Simulation summary

formula & case & theory & remark & result \\
\hline
amorphous oxide with a metal composition of In:Ga:Zn = 3:1:1 & O atom (bonded to 3 In and 1 Ga; 2.82 Å from the defect) at an O vacancy holding one H (charge +1; as H on metal; the missing O was bonded to 2 In and 1 Ga; nearest metals Ga at 1.6 Å, In at 2.2 Å, In at 2.6 Å, In at 3.2 Å and In at 3.6 Å) & LAK on r2SCAN geometries & such values missed their lab check; a learned potential made the glass & electric quadrupole coupling constant C_Q of the O-17 nucleus 3.58 MHz \\
Si–Si bond scission by HF₂⁻ in water for the silicon model cluster SiH₂F–SiH₃ & associative attack at 1 molar etchant, with 3 more water molecules included explicitly & ωB97M-V/SMD//B3LYP-D4 & this method missed its lab check & ΔGRC relative to isolated reactants (T = 25 °C) 23.6 kJ/mol; ΔG for forming the first intermediate, an adduct, from the separate reactants at 25 °C 6.3 kJ/mol; ΔG‡ of TS2 (Si–Si scission, 25 °C) measured from the separated reactants 65.8 kJ/mol; ΔG(IM2) relative to isolated reactants (bond cleaved, new group on central atom, T = 25 °C) 57.0 kJ/mol; free-energy change for forming the third intermediate (cleaved bond, new group at the reaction centre) from the separated reactants at 25 °C 41.4 kJ/mol; Gibbs energy ΔG of the post-reactive complex relative to the reactants at infinite separation (25 °C) -124.2 kJ/mol \\
otherwise adsorbate-free Si₀.₅Ge₀.₅(001) 2×1 surface, epitaxially strained to Si (−2.0%) & reaction PH* → P* + H* (decomposition of an adsorbed fragment; the group's H moves to a surface Si atom that is two bonds from its site) bridging the two atoms of one dimer (Si and Si), surface supercell of 2.36 nm² & transition-state theory on RPBE//r2SCAN+rVV10 & r2SCAN+rVV10 missed its lab check on barriers; one random arrangement of the alloy; the path was followed in a higher electronic state & log₁₀ of the first-order rate constant for barrier crossing at 400 °C, in s⁻¹ 5.8; log₁₀ of the first-order rate constant for barrier crossing at 600 °C, in s⁻¹ 7.4; log₁₀ of the first-order rate constant for barrier crossing at 800 °C, in s⁻¹ 8.5; log₁₀ of the first-order rate constant for barrier crossing at 1000 °C, in s⁻¹ 9.2 \\
WCl₅ on the bare cobalt (0001) surface & adsorbed as the whole molecule, 1.19 per square nanometre & r2SCAN+rVV10 & - & shortest bond from adsorbate W to surface Co 2.44 Å; shortest bond from adsorbate Cl to surface Co 2.32 Å; largest change in W-Cl bond length on adsorption 0.295 Å \\